DFT results

At the r²SCAN+rVV10 level, the 119Sn Mössbauer spectrum of SnSr2Se4 (P21/c, monoclinic) shows an isomer shift against CaSnO3 or SnO2 (Sn) of 1.54 mm/s, a quadrupole splitting (Sn) of -0.33 mm/s, a field gradient Vzz (Sn) of 3.47 ×10²¹ V/m² and a field gradient's asymmetry (Sn) of 0.97. According to r²SCAN, the 119Sn Mössbauer spectrum of Ti5Sn2Sb (Pbam) has an isomer shift against CaSnO3 or SnO2 (Sn) of 1.69 mm/s, a quadrupole splitting (Sn) of -0.52 mm/s, a field gradient Vzz (Sn) of 6.27 ×10²¹ V/m² and a field gradient's asymmetry (Sn) of 0.03.